Calculated properties

* SnW₂P in P4mm, #99: GGA-PBEsol Debye temperature from elastic wave velocities 387.9 K